First-principles data

Sn2 Ta1 (Fddd, no. 70) (r2SCAN structure, axes a < b < c) was studied in LAK + Boltzmann transport with a constant mean free path (remark: not checked against measurements), where its orbital magnetoresistance with the field perpendicular to the current (three-axis average, field × mean free path = 100 T nm) equals 4.6 %, its orbital magnetoresistance with the field perpendicular to the current (three-axis average, field × mean free path = 1000 T nm) equals 92 %, its longitudinal orbital magnetoresistance Δρ/ρ at Bℓ = 100 T nm, averaged over three axes equals 2.0 % and its longitudinal orbital magnetoresistance Δρ/ρ at Bℓ = 1000 T nm, averaged over three axes equals 28 %.
Within LAK + Boltzmann transport with a constant mean free path, Mg2 Pb1 (Pnma, no. 62) (r2SCAN structure, axes b < a < c) (remark: not checked against measurements) is found to have an orbital magnetoresistance with the field perpendicular to the current (three-axis average, field × mean free path = 100 T nm) of 3.3 %, an orbital magnetoresistance with the field perpendicular to the current (three-axis average, field × mean free path = 1000 T nm) of 71 %, a longitudinal orbital magnetoresistance Δρ/ρ at Bℓ = 100 T nm, averaged over three axes of 1.2 % and a longitudinal orbital magnetoresistance Δρ/ρ at Bℓ = 1000 T nm, averaged over three axes of 12 %.
Ga3 Nb5 (I4/mcm, no. 140) (r2SCAN structure) was studied in PBEsol + Boltzmann transport with a constant mean free path (remark: not checked against measurements), where its orbital magnetoresistance with the field perpendicular to the current (three-axis average, field × mean free path = 100 T nm) equals 4.0 %, its orbital magnetoresistance with the field perpendicular to the current (three-axis average, field × mean free path = 1000 T nm) equals 78 %, its longitudinal orbital magnetoresistance Δρ/ρ at Bℓ = 100 T nm, averaged over three axes equals 2.0 % and its longitudinal orbital magnetoresistance Δρ/ρ at Bℓ = 1000 T nm, averaged over three axes equals 24 %.
Pt1 Sc1 Zn1 (Cmcm, no. 63) (r2SCAN structure, axes a < c < b) was studied in PBEsol + Boltzmann transport with a constant mean free path (remark: not checked against measurements), where its orbital magnetoresistance with the field perpendicular to the current (three-axis average, field × mean free path = 100 T nm) equals 1.7 %, its orbital magnetoresistance with the field perpendicular to the current (three-axis average, field × mean free path = 1000 T nm) equals 37 %, its longitudinal orbital magnetoresistance Δρ/ρ at Bℓ = 100 T nm, averaged over three axes equals 0.73 % and its longitudinal orbital magnetoresistance Δρ/ρ at Bℓ = 1000 T nm, averaged over three axes equals 19 %.
fcc Ca (Fm$\bar{3}$m, no. 225) (r2SCAN structure) was studied in LAK + Boltzmann transport with a constant mean free path (remark: not checked against measurements), where its orbital magnetoresistance with the field perpendicular to the current (three-axis average, field × mean free path = 100 T nm) equals 1.5 %, its orbital magnetoresistance with the field perpendicular to the current (three-axis average, field × mean free path = 1000 T nm) equals 45 %, its longitudinal orbital magnetoresistance Δρ/ρ at Bℓ = 100 T nm, averaged over three axes equals 1.2 % and its longitudinal orbital magnetoresistance Δρ/ρ at Bℓ = 1000 T nm, averaged over three axes equals 34 %.
Within r²SCAN + spin-orbit coupling + Boltzmann transport with a constant mean free path, pararammelsbergite (NiAs$_{2}$) (r2SCAN structure, axes a < b < c) (remark: not checked against measurements) is found to have an orbital magnetoresistance with the field perpendicular to the current (three-axis average, field × mean free path = 100 T nm) of 4.3 %, an orbital magnetoresistance with the field perpendicular to the current (three-axis average, field × mean free path = 1000 T nm) of 120 %, a longitudinal orbital magnetoresistance Δρ/ρ at Bℓ = 100 T nm, averaged over three axes of 0.91 % and a longitudinal orbital magnetoresistance Δρ/ρ at Bℓ = 1000 T nm, averaged over three axes of 13 %.